Calculated properties

Rb2Bi2(SeO3)3F2 [Cm]; r2SCAN meta-GGA; electron mass in a direction 14° away from the perpendicular to the b–c plane: 0.45 m_e; effective mass of electrons along the crystallographic b axis: 0.54 m_e; electron mass 14° off the c-axis: 1.1 m_e
CoPd2O6 [P-31m]; r²SCAN+U+rVV10; ab-plane effective electron mass: 1.5 m_e; c-axis electron effective mass: 2.5 m_e
Rb2KLiTe2 [Ibam]; r²SCAN+rVV10; conduction-band effective mass along a: 0.25 m_e; effective mass of electrons along the crystallographic b axis: 0.28 m_e; c-axis electron effective mass: 0.31 m_e
Cs2Pd(N3)4 [P21/c]; r2SCAN meta-GGA; electron effective mass m_e* at 15° from a: 8.6 m_e; effective mass of electrons along the crystallographic b axis: 9.0 m_e; m_e* at 15° from the ab-plane normal: 48 m_e